compound & system & theory & remark & result \\
\hline
Ga-Zn-O in the amorphous phase (Ga:Zn at. ratio 2:1) & O atom (bonded to 2 Ga and 1 Zn at 1.84 to 1.97 Å) (the lower in coupling of 2 such), no defects, quench #6 & r2SCAN with semicore states & such values missed their lab check; a learned potential made the glass & quadrupole coupling C_Q of ¹⁷O 5.12 MHz \\
Ga-Zn-O in the amorphous phase (Ga:Zn at. ratio 5:1) & O atom (bonded to 2 Ga and 1 Zn; to 3 Ga and 1 Zn without the defect; 2.73 Å from the defect) at interstitial H (charge -1; as H on metal; nearest metals Ga at 1.6 Å, Ga at 1.6 Å, Ga at 2.9 Å, Ga at 3.0 Å and Ga at 3.3 Å) & LAK on r2SCAN geometries & such values missed their lab check; a learned potential made the glass; usually not the lowest form at this charge & quadrupole coupling C_Q of ¹⁷O 3.37 MHz \\
In-Zn-O in the amorphous phase (In:Zn at. ratio 1:1) & O atom (bonded to 3 In and 1 Zn; 2.88 Å from the defect) at interstitial H (charge -1; as a hydroxyl; nearest metals In at 2.5 Å, In at 2.5 Å, In at 2.7 Å, Zn at 2.8 Å and In at 2.9 Å) & DFT-r2SCAN & such values missed their lab check; a learned potential made the glass; it may ionize in a larger cell; metals trap two of the electrons, and in HSE06 such forms are almost never as stable as charge +1; the sign means little, as η is near 1 & quadrupole coupling C_Q of ¹⁷O 3.50 MHz; field-gradient asymmetry η 0.98 \\
amorphous mixed oxide of indium, gallium and zinc in the atomic proportions 1:2:1 & O atom (bonded to 1 In and 2 Ga; 3.03 Å from the defect) at interstitial H (charge -1; as H on metal; nearest metals Ga at 1.6 Å, Ga at 2.7 Å, Zn at 2.7 Å, Zn at 3.0 Å and Zn at 3.3 Å) & LAK on r2SCAN geometries & such values missed their lab check; a learned potential made the glass; usually not the lowest form at this charge & quadrupole coupling C_Q of ¹⁷O 5.36 MHz \\
Ga-Zn-O in the amorphous phase (Ga:Zn at. ratio 1:2) & O atom (bonded to 1 Ga and 3 Zn; 3.06 Å from the defect) at interstitial H (charge -1; as H on metal; nearest metals Zn at 1.6 Å, Ga at 2.9 Å, Zn at 3.0 Å, Zn at 3.2 Å and Ga at 3.4 Å) & LAK on r2SCAN geometries & such values missed their lab check; a learned potential made the glass; usually not the lowest form at this charge & quadrupole coupling C_Q of ¹⁷O 1.49 MHz \\
amorphous In-Ga oxide (In:Ga = 1:5) & O atom (bonded to 3 Ga; 3.66 Å from the defect) at an O vacancy (charge 0; the missing O was bonded to 3 Ga; nearest metals Ga at 1.4 Å, Ga at 1.6 Å, Ga at 2.8 Å, Ga at 3.2 Å and Ga at 3.4 Å) & DFT-r2SCAN & such values missed their lab check; a learned potential made the glass & quadrupole coupling C_Q of ¹⁷O 5.90 MHz; field-gradient asymmetry η 0.29 \\
Ga-Zn-O in the amorphous phase (Ga:Zn at. ratio 1:1) & O atom (bonded to 2 Ga and 1 Zn; 2.80 Å from the defect) at an O vacancy holding one H (charge -1; as H on metal; the missing O was bonded to 2 Ga and 1 Zn; nearest metals Ga at 1.9 Å, Zn at 2.1 Å, Ga at 2.6 Å, Zn at 3.0 Å and Zn at 3.1 Å) & LAK on r2SCAN geometries & such values missed their lab check; a learned potential made the glass; metals trap two of the electrons & quadrupole coupling C_Q of ¹⁷O 4.72 MHz \\
amorphous In-Ga-Zn oxide (In:Ga:Zn = 2:1:2) & O atom (bonded to 2 In and 2 Zn at 1.97 to 2.30 Å), defect-free, quenched sample 5 & r2SCAN with semicore states & such values missed their lab check; a learned potential made the glass & quadrupole coupling C_Q of ¹⁷O -1.52 MHz \\
In-Zn-O in the amorphous phase (In:Zn at. ratio 5:1) & O atom (bonded to 4 In; 3.55 Å from the defect) at an O vacancy (charge +2; the missing O was bonded to 3 In and 1 Zn; nearest metals In at 2.2 Å, In at 2.3 Å, Zn at 2.7 Å, In at 2.7 Å and In at 3.4 Å) & DFT-r2SCAN & such values missed their lab check; a learned potential made the glass; the sign means little, as η is near 1 & quadrupole coupling C_Q of ¹⁷O 0.80 MHz; field-gradient asymmetry η 0.97 \\
amorphous mixed oxide of indium, gallium and zinc in the atomic proportions 3:2:1 & O atom (bonded to 2 In and 1 Ga; 3.08 Å from the defect) at an O vacancy (charge +2; the missing O was bonded to 3 In and 1 Ga; nearest metals In at 2.3 Å, In at 2.4 Å, Ga at 2.4 Å, In at 2.5 Å and Ga at 3.7 Å) & DFT-r2SCAN & such values missed their lab check; a learned potential made the glass & quadrupole coupling C_Q of ¹⁷O 5.26 MHz; field-gradient asymmetry η 0.01 \\
In-Ga-O in the amorphous phase (In:Ga at. ratio 1:2) & O atom (bonded to 2 In and 2 Ga; 2.88 Å from the defect) at an O vacancy holding two H (charge 0; as two H on metals; the missing O was bonded to 2 Ga; nearest metals Ga at 1.7 Å, Ga at 1.9 Å, Ga at 2.6 Å, In at 3.4 Å and In at 3.5 Å) & LAK on r2SCAN geometries & such values missed their lab check; a learned potential made the glass; includes a lasting rearrangement of the glass; the sign means little, as η is near 1 & quadrupole coupling C_Q of ¹⁷O -2.47 MHz \\
amorphous mixed oxide of indium, gallium and zinc in the atomic proportions 1:1:2 & O atom (bonded to 2 Ga and 1 Zn; 3.35 Å from the defect) at an O vacancy (charge +2; the missing O was bonded to 2 Ga and 1 Zn; nearest metals Zn at 2.6 Å, Ga at 2.9 Å, Ga at 3.0 Å, Zn at 3.1 Å and Zn at 3.2 Å) & HSE06 on r2SCAN geometries & such values missed their lab check; a learned potential made the glass; includes a lasting rearrangement of the glass & quadrupole coupling C_Q of ¹⁷O 5.82 MHz \\
amorphous InGaZnO4 (cooled at 3 K/ps) & O atom (of a hydroxyl; neighbours Ga at 1.94 Å (which has 5 O), In at 2.29 Å (6 O), In at 2.62 Å (6 O); H at 0.972 Å; 0.97 Å from the defect) at interstitial H (charge +1; as a hydroxyl; nearest metals Ga at 2.5 Å, In at 2.7 Å, Ga at 2.9 Å, In at 3.1 Å and Zn at 3.1 Å) & DFT-r2SCAN & such values missed their lab check; a learned potential made the glass; the sign means little, as η is near 1 & quadrupole coupling C_Q of ¹⁷O 6.67 MHz; field-gradient asymmetry η 0.98 \\
In-Zn-O in the amorphous phase (In:Zn at. ratio 1:5) & O atom (bonded to 1 In and 3 Zn; 2.67 Å from the defect) at an O vacancy holding one H (charge -1; as H on metal; the missing O was bonded to 1 In and 3 Zn; nearest metals Zn at 1.7 Å, Zn at 1.9 Å, In at 2.1 Å, Zn at 2.6 Å and Zn at 2.9 Å) & DFT-r2SCAN & such values missed their lab check; a learned potential made the glass; it may ionize in a larger cell; metals trap two of the electrons, and in HSE06 such forms are almost never as stable as charge +1 & quadrupole coupling C_Q of ¹⁷O -3.06 MHz; field-gradient asymmetry η 0.26 \\
Ga-Zn-O in the amorphous phase (Ga:Zn at. ratio 1:5) & O atom (bonded to 4 Zn; 3.54 Å from the defect) at an O vacancy holding one H (charge -1; as H on metal; the missing O was bonded to 4 Zn; nearest metals Zn at 1.6 Å, Zn at 1.7 Å, Zn at 1.7 Å, Zn at 2.2 Å and Zn at 3.5 Å) & LAK on r2SCAN geometries & such values missed their lab check; a learned potential made the glass; metals trap two of the electrons, and in HSE06 such forms are almost never as stable as charge +1 & quadrupole coupling C_Q of ¹⁷O -3.01 MHz \\
amorphous In-Ga oxide (In:Ga = 2:1) & O atom (of a hydroxyl; neighbours Ga at 1.90 Å (which has 5 O), In at 2.08 Å (5 O); H at 0.987 Å; 0.99 Å from the defect) at interstitial H (charge +1; as a hydroxyl; nearest metals Ga at 2.5 Å, In at 2.7 Å, In at 2.8 Å, Ga at 3.1 Å and In at 3.1 Å) & DFT-r2SCAN & such values missed their lab check; a learned potential made the glass; includes a lasting rearrangement of the glass & quadrupole coupling C_Q of ¹⁷O 7.18 MHz; field-gradient asymmetry η 0.66 \\
In-Zn-O in the amorphous phase (In:Zn at. ratio 1:2) & O atom (bonded to 4 Zn at 1.97 to 2.03 Å), no defects, quench #4 & LAK on r2SCAN geometries & such values missed their lab check; a learned potential made the glass & quadrupole coupling C_Q of ¹⁷O -2.27 MHz \\
amorphous In-Ga oxide (In:Ga = 1:1) & O atom (bonded to 3 In and 1 Ga at 1.86 to 2.43 Å), defect-free, quenched sample 7 & r2SCAN with semicore states & such values missed their lab check; a learned potential made the glass; the sign means little, as η is near 1 & quadrupole coupling C_Q of ¹⁷O -2.62 MHz \\
amorphous In-Ga-Zn oxide (In:Ga:Zn = 2:1:3) & O atom (bonded to 2 In and 1 Ga; 2.68 Å from the defect) at interstitial H (charge -1; as a hydroxyl; nearest metals Zn at 2.5 Å, Zn at 2.5 Å, In at 2.7 Å, Ga at 2.7 Å and Zn at 3.2 Å) & HSE06 on r2SCAN geometries & such values missed their lab check; a learned potential made the glass; it may ionize in a larger cell; metals trap two of the electrons, and in HSE06 such forms are almost never as stable as charge +1 & quadrupole coupling C_Q of ¹⁷O 4.91 MHz \\
amorphous In-Zn oxide (In:Zn = 1:3) & O atom (bonded to 2 In and 2 Zn; 3.24 Å from the defect) at an O vacancy with one H 2.5 Å away (charge -1; as H on metal; the missing O was bonded to 1 In and 3 Zn; the metals nearest to the vacant site are Zn at 1.5 Å, Zn at 1.7 Å, In at 2.1 Å, Zn at 2.1 Å and Zn at 3.1 Å) & HSE06 on r2SCAN geometries & such values missed their lab check; a learned potential made the glass; it may ionize in a larger cell; metals trap two of the electrons, and in HSE06 such forms are almost never as stable as charge +1 & quadrupole coupling C_Q of ¹⁷O -2.95 MHz \\
amorphous In-Ga-Zn oxide (In:Ga:Zn = 5:1:3) & O atom (bonded to 2 In, 1 Ga and 1 Zn; 2.69 Å from the defect) at an O vacancy with one H 3.8 Å away (charge -1; as H on metal; the missing O was bonded to 1 Ga and 2 Zn; the metals nearest to the vacant site are In at 1.6 Å, In at 1.8 Å, Zn at 1.9 Å, Zn at 3.5 Å and In at 3.6 Å) & DFT-r2SCAN & such values missed their lab check; a learned potential made the glass; it may ionize in a larger cell; metals trap two of the electrons, and in HSE06 such forms are almost never as stable as charge +1 & quadrupole coupling C_Q of ¹⁷O -3.23 MHz; field-gradient asymmetry η 0.56 \\
Ga2O3 with an amorphous structure & O atom (bonded to 3 Ga; 2.54 Å from the defect) at an O vacancy (charge +2; the missing O was bonded to 4 Ga; nearest metals Ga at 2.0 Å, Ga at 2.1 Å, Ga at 2.5 Å, Ga at 2.7 Å and Ga at 3.1 Å) & HSE06 on r2SCAN geometries & such values missed their lab check; a learned potential made the glass & quadrupole coupling C_Q of ¹⁷O 6.41 MHz \\
amorphous In-Ga-Zn oxide (In:Ga:Zn = 4:1:1) & O atom (bonded to 4 In; 3.10 Å from the defect) at an O vacancy holding one H (charge -1; as H on metal; the missing O was bonded to 3 In; nearest metals In at 2.0 Å, In at 2.1 Å, In at 2.3 Å, In at 3.1 Å and In at 3.3 Å) & DFT-r2SCAN & such values missed their lab check; a learned potential made the glass; metals trap two of the electrons, and in HSE06 such forms are almost never as stable as charge +1; includes a lasting rearrangement of the glass & quadrupole coupling C_Q of ¹⁷O 1.50 MHz; field-gradient asymmetry η 0.47 \\
In-Ga-O in the amorphous phase (In:Ga at. ratio 3:1) & O atom (bonded to 3 In at 2.12 to 2.21 Å), no defects, quench #8 & LAK on r2SCAN geometries & such values missed their lab check; a learned potential made the glass; the sign means little, as η is near 1 & quadrupole coupling C_Q of ¹⁷O 1.86 MHz \\